Simulation summary

Task: estimate the TASK result for Ba4SnS5 in I4/m, No. 87.
Answer: theoretical band gap 2.4 eV

Task: estimate the WC result for the Sc2Ti2Sn2N(0 0 1) surface in I4/mmm, No. 139 (d_slab = 14.7 Å).
Answer: work function 3.3 eV

Q: What does r2SCAN+D3(BJ) give for S_i^× in Zr3TaS8 in R-3m, No. 166 (supercell of 24 atoms)?
A: The maximum host-atom displacement Δr_max is 0.824 Å.

Task: estimate the HSE06 hybrid DFT result for Ta_Sn (site 1 of 2) in Ca2Sn3O8 in C2/m, No. 12 (site fraction 1/6).
Answer: substitution energy -2.4 eV

Q: What does r2SCAN meta-GGA give for Sn_Sb (site 3 of 3) in La2Ir3AgSb4 in C222, No. 21 (site fraction 1/12)?
A: The unit-cell edge length a is 6.575 Å, the unit cell dimension b is 6.579 Å, the c lattice constant is 10.44 Å, the avg. dopant–NN distance (5 neighbors) is 2.701 Å and the atomic volume change ΔΩ/Ω0 is 0.066 %.

Task: estimate the TPSS result for GeSb2SeTe3 in Pm, No. 6 (remark: doubtful: the gap is so narrow that the bands may be inverted).
Answer: hole effective mass mh* harmonically averaged over directions 0.152 m_0

Q: What does PET-MAD-S 1.6 (machine-learned potential) give for RbHg2InTe4 in I222, No. 23?
A: The lowest zone-center optical phonon frequency (negative if imaginary) is 27.13 cm-1.

Q: What does r2SCAN meta-GGA give for ordered In0.2Al0.8As0.2Sb0.8 in Imm2, No. 44?
A: The hole effective mass mh* harmonically averaged over directions is 0.200 m_0.

Q: What does HSE06 hybrid DFT give for a slab cut parallel to the (101) plane of Fe4CoSi (~11 Å thick, indexed on the ordered crystal's axes, outermost Fe replaced by Mn) (remark: doubtful)?
A: The work function is 3.4 eV.

Task: estimate the optB88-vdW result for the YScMn2CSi2(0 1 0) surface in Cm, No. 8 (d_slab = 5.5 Å) (remark: doubtful: it includes the strain energy of another functional's geometry).
Answer: surface energy γ 2.3 J/m²

Q: What does r2SCAN meta-GGA give for CuHfP2 in P4/nmm, No. 129?
A: The ΔHf is -0.8 eV/atom.

Q: What does DFT (PBEsol) give for spinel NiRh2S4?
A: The theoretical band gap is 0.0 eV.

Task: estimate the r2SCAN meta-GGA result for a neutral Si interstitial in KAlSiO4 in I-4 (28-atom cell, from the pure elements).
Answer: E_f 4.5 eV

Task: estimate the DFT (PBEsol) result for In_Tl in Li2Tl in Cmcm, No. 63 (site fraction 1/12).
Answer: average DOS within approximately ±0.4 eV of the Fermi level 0.289 states/eV per atom

Task: estimate the HSE06 hybrid DFT result for Zn_Pd^× in Ti2PdCu2Zn2 in R-3m, No. 166 (supercell of 28 atoms).
Answer: average DOS within approximately ±0.4 eV of the Fermi level 0.302 states/eV per atom, DOS spin polarization near EF 3.85 %, total spin moment ms of the cell 5.174 Bohr magnetons and maximum spin magnetic moment on a single atom 0.550 Bohr magnetons

Task: estimate the r2SCAN+rVV10 result for the (100) surface of Zn5S2SeTe2 in I-4m2 (6.1 Å film).
Answer: electron affinity χ 3.6 eV

Task: estimate the DFT-LDA result for TiTaV2O6 in R3, No. 146.
Answer: average DOS within approximately ±0.4 eV of the Fermi level 0.607 states/eV per atom, DOS spin polarization near EF 29.87 % and maximum spin magnetic moment on a single atom 1.859 Bohr magnetons

Task: estimate the HSE06 hybrid DFT result for Ti2Co3Al2 in R3m, No. 160 (remark: doubtful: it includes the strain energy of another functional's geometry).
Answer: ΔHf -0.1 eV/atom

Q: What does DFT (PBEsol) give for Ti7Al in Fm-3m?
A: The average DOS within approximately ±0.4 eV of the Fermi level is 1.464 states/eV per atom.

Q: What does r2SCAN meta-GGA give for the TiCo6Si6(10-11) surface in P6/mmm, No. 191 (d_slab = 10.9 Å) (remark: doubtful)?
A: The work function is 5.0 eV.

Q: What does DFT (PBEsol) give for the Au5Cu4(0 0 1) surface in I4/mmm, No. 139 (d_slab = 5.5 Å) (remark: doubtful)?
A: The average DOS within approximately ±0.2 eV of the Fermi level is 0.311 states/eV per atom.

Q: What does r2SCAN meta-GGA give for NbMoAs2 in Pc, No. 7?
A: The elastic Debye temperature θD is 451.8 K.

Task: estimate the HSE06 hybrid DFT result for Ga_Al (next to 6 Al, 4 Ni and 4 Ru) in RuRhNiAl3 in P4mm, No. 99 (site fraction 1/12).
Answer: substitution energy 0.7 eV

Q: What does r2SCAN meta-GGA give for Y2Ir3GaSi4 in P-4m2?
A: The unit-cell edge length a is 4.083 Å and the c lattice constant is 10.10 Å.